First-principles data

## SbSe2 [R-3m, no. 166]
HSE06+D3(BJ) results
theoretical band gap: 0.00 eV

## RuCo2CuRh2Al6 [Pmm2, no. 25]
HSEsol results
theoretical band gap: 0.00 eV